Simulation summary

La3ZnAl3Si2 in P-62m, hexagonal; DFT-r2SCAN; a: 7.300 Å; cell length c: 4.392 Å; ρ: 5.073 g/cc; nearest-neighbor distance averaged over all atoms: 2.859 Å; smallest interatomic separation: 2.783 Å
Ir3Pt in I4/mmm, (100) surface, 3.8 Å film; DFT-r2SCAN; work function: 5.78 eV